Tl3Be2Br11 in P321 | DD-RSH-CAM with spin-orbit coupling | calculated bandgap difference (lowest direct − fundamental, DD-RSH-CAM) 0.13 eV
LiAlSeBr2 in Cc | DD-RSH-CAM with spin-orbit coupling | calculated bandgap difference (lowest direct − fundamental, DD-RSH-CAM) 0.00 eV
NaPbI3 in R3c | DD-RSH-CAM with spin-orbit coupling | calculated bandgap difference (lowest direct − fundamental, DD-RSH-CAM) 0.00 eV
CsYSiS4 in P212121 | DD-RSH-CAM with spin-orbit coupling | calculated bandgap difference (lowest direct − fundamental, DD-RSH-CAM) 0.03 eV
Al3AsP2 in Cmc2_1 | DD-RSH-CAM with spin-orbit coupling | calculated bandgap difference (lowest direct − fundamental, DD-RSH-CAM) 0.32 eV
LiCaH3 in R-3c | DD-RSH-CAM | calculated bandgap difference (lowest direct − fundamental, DD-RSH-CAM) 0.03 eV
CeMgF6 in Fm-3m | DD-RSH-CAM with spin-orbit coupling | calculated bandgap difference (lowest direct − fundamental, DD-RSH-CAM) 0.00 eV
PbCl2 in P-62m | DD-RSH-CAM with spin-orbit coupling | calculated bandgap difference (lowest direct − fundamental, DD-RSH-CAM) 0.00 eV
dichlorine monoxide (Cl2O) in I4_1/amd | DD-RSH-CAM | calculated bandgap difference (lowest direct − fundamental, DD-RSH-CAM) 0.10 eV
Hg2BrCl in I4mm | DD-RSH-CAM with spin-orbit coupling | calculated bandgap difference (lowest direct − fundamental, DD-RSH-CAM) 0.72 eV
LiBF4 in I41/amd | DD-RSH-CAM | calculated bandgap difference (lowest direct − fundamental, DD-RSH-CAM) 0.00 eV
HfSiO4 in I41/amd | DD-RSH-CAM with spin-orbit coupling | calculated bandgap difference (lowest direct − fundamental, DD-RSH-CAM) 0.39 eV
Lu3GaO6 in Cmc21 | DD-RSH-CAM with spin-orbit coupling | calculated bandgap difference (lowest direct − fundamental, DD-RSH-CAM) 0.09 eV
LiSi2N3 in Cmc21 | DD-RSH-CAM | calculated bandgap difference (lowest direct − fundamental, DD-RSH-CAM) 0.45 eV
lanthanum oxyfluoride (LaOF) in P-62m | DD-RSH-CAM with spin-orbit coupling | calculated bandgap difference (lowest direct − fundamental, DD-RSH-CAM) 0.00 eV
Li3Al2H8(BH4) in C2 | DD-RSH-CAM | calculated bandgap difference (lowest direct − fundamental, DD-RSH-CAM) 0.58 eV
ZnAlPSe in Pmc2_1 | DD-RSH-CAM with spin-orbit coupling | calculated bandgap difference (lowest direct − fundamental, DD-RSH-CAM) 0.00 eV
cristobalite-type boron phosphate in I-4 | DD-RSH-CAM | calculated bandgap difference (lowest direct − fundamental, DD-RSH-CAM) 0.16 eV
thallium hafnium chloride (Tl2HfCl6) in Fm-3m | DD-RSH-CAM with spin-orbit coupling | calculated bandgap difference (lowest direct − fundamental, DD-RSH-CAM) 0.00 eV
MgS in F-43m | DD-RSH-CAM | calculated bandgap difference (lowest direct − fundamental, DD-RSH-CAM) 0.00 eV
CaHSI in P6_3mc | DD-RSH-CAM with spin-orbit coupling | calculated bandgap difference (lowest direct − fundamental, DD-RSH-CAM) 0.38 eV
Ba2LuNbO6 in I4/m | DD-RSH-CAM with spin-orbit coupling | calculated bandgap difference (lowest direct − fundamental, DD-RSH-CAM) 0.00 eV
BeSiO3 in Ibam | DD-RSH-CAM | calculated bandgap difference (lowest direct − fundamental, DD-RSH-CAM) 0.18 eV
NaCdOF in P4/nmm | DD-RSH-CAM with spin-orbit coupling | calculated bandgap difference (lowest direct − fundamental, DD-RSH-CAM) 1.64 eV